crystal  system  functional  remark  C-O distance in the transition state (breaking bond) [Å]  magnitude of the transition state's imaginary frequency (rigid slab) [cm-1]  net Bader charge on the adsorbate in the transition state [e]  zero-point correction to the forward barrier [eV]
HCO(a) → CH(a) + O(a) on the Al-terminated (100) face of RuAl  -  rev-vdW-DF2  -  2.23  235  -2.71  -0.05
CH3OH(a) → CH3(a) + OH(a) at the Si-terminated TaSi2(10-12) surface  -  rev-vdW-DF2  a structure isn't fully relaxed; a lower path, on which other bonds change too, may exist  2.07  267  -0.52  -0.15
the reaction CH3OH* → CH3* + OH* on Ir(111) precovered with 1.9 (EtCp) per nm²  1.61 nm² cell  rev-vdW-DF2  -  2.15  496  -0.28  -0.11
COH* dissociation to OH* + C* on C49-TiSi2(021) (Si termination, a < c < b setting)  -  rev-vdW-DF2  -  1.71  262  -2.17  -0.02
transfer of one O atom from adsorbed CH3C(O)2CHC(CH3)O to the Ni(111) surface to leave adsorbed acetylacetonate  acac: acetylacetonate  rev-vdW-DF2  -  1.74  319  -1.60  -0.03
dissociation of adsorbed HCOO into adsorbed HCO and O on Ru(10-15)  -  rev-vdW-DF2  a much lower path may exist  1.72  353  -1.11  -0.08
dissociation of adsorbed CH3CCC(CH3)O into adsorbed CH3CCCCH3 and O on Mo(110)  -  rev-vdW-DF2  -  1.80  407  -1.89  -0.05
the reaction COOH* → CO* + OH* on Ni/Si-terminated NiSi(111)  -  rev-vdW-DF2  -  1.50  75  -0.84  -0.07
CH3OH* → CH3* + OH* on Rh(111) precovered with 6.0 Cl atoms/nm²  lateral cell area: 1.01 nm²  rev-vdW-DF2  -  2.09  433  -0.18  -0.16
dissociation of adsorbed CH3O into adsorbed CH3 and O on W(110)  -  rev-vdW-DF2  -  1.98  572  -0.85  -0.13
COOH* → CO* + OH* step on the Al-terminated (110) facet of γ-TiAl  -  rev-vdW-DF2  -  1.74  310  -2.04  -0.04
the reaction CH2C(O)CHNCH2O* → CH2NCHC(CH2)O* + O* on Cu(111)  -  rev-vdW-DF2  -  1.92  361  -1.54  -0.09